DFT-PBEsol run on Co2Ir3Zn3 (Pmmn, #59), 2/2 superlattice (remark: doubtful) finished: average distance d_avg from Zn to the 12 nearest atoms = 2.637 Å